RhPdPtCu (space group P4mm) | r2SCAN meta-GGA | DOS(EF) (with SOC) 0.68 per eV per atom